gas-phase reaction Zr(N(CH3)2)4 + Si(NH2)4 → Zr(N(CH3)2)3(NH2) + Si(NH2)3(N(CH3)2), second reactant: a molecular model of an amino group; surface modeled: silicon nitride | ωB97X-D3(BJ) | Zr-N distance (new bond in the first product): 2.08 Å | Zr-N Mayer bond order (new bond in the first product): 0.98 | Hirshfeld charge on the Zr in the first product: 0.68 e | Si-N distance (new bond in the second product): 1.72 Å | Si-N Mayer bond order (new bond in the second product): 1.11 | Hirshfeld charge on the Si in the second product: 0.47 e
the gas-phase ligand exchange Zr(N(CH3)2)4 + AlH3 → ZrH(N(CH3)2)3 + AlH2(N(CH3)2) | ωB97X-D3(BJ) | Zr-N distance (reacting bond in the first reactant): 2.05 Å | Zr-N Mayer bond order (reacting bond in the first reactant): 0.90 | Hirshfeld charge on the Zr in the first reactant: 0.67 e | Al-H distance (reacting bond in the second reactant): 1.59 Å | Al-H Mayer bond order (reacting bond in the second reactant): 0.95 | Hirshfeld charge on the Al in the second reactant: 0.49 e